Simulation summary

RbGaAl2Cl8 (space group R-3, no. 148)
functional: DFT-HSE06
theoretical direct gap Eg^dir: 5.46 eV
theoretical Eg (with SOC): 5.43 eV

CaAuZn11 (space group C2/m, no. 12)
functional: DFT-r2SCAN
average Bader volume per Ca atom: 13.8 Å³
average Bader volume per Au atom: 22.1 Å³
average Bader volume per Zn atom: 15.3 Å³

Cu8As (space group I4/mmm, no. 139)
functional: DFT-r2SCAN
Cu 3d orbital occupancy per atom: 9.8
normalized first moment of the occupied Cu 3d projected density of states about EF: -3.12 eV
As 4s orbital occupancy per atom: 1.8
normalized first moment of the occupied As 4s projected density of states about EF: -11.55 eV
As 4p orbital occupancy per atom: 4.1
normalized first moment of the occupied As 4p projected density of states about EF: -4.77 eV

PrSiBO5 (space group P31, no. 144)
functional: r²SCAN shifted to the HSE06 gap
static index of refraction (electronic only): 1.75
ε∞: 3.08
real refractive index (589 nm): 1.77
long-wavelength refractive-index anisotropy: 0.022
double refraction for 589 nm light: 0.024
Abbe value: 67